Task: estimate the r2SCAN result for Cs₂Rb(CO₃)₂ in C2/m.
Answer: energy of formation -1.73 eV/atom

Task: estimate the r2SCAN result for KBS₄O₁₄ in Cc.
Answer: mean Bader charge (K) 0.93 e, mean Bader charge (B) 2.45 e, mean Bader charge (S) 3.96 e and mean Bader charge (O) -1.37 e